The (1 0 0) facet of orthorhombic WV2IrO8 (Imm2, #44) (9.8 Å thick film) was studied in MACE-MPA-0 (machine-learned potential), where its surface energy σ equals 0.9 J/m^2.